Computed values

a W vacancy near the interface of amorphous HfO2 on monolayer WSe2, 3.2 Å into the monolayer WSe2 from interface 2, at a site bonded to 6 Se by TASK (remark: one site in one model; shallow levels aren't counted; the carrier is trapped on other atoms nearby; a broken-symmetry spin state) → q_stable at E_F = E_V(monolayer WSe2) 0.00 e, most stable charge state for E_F at the CBM of single-layer WSe2 -3 e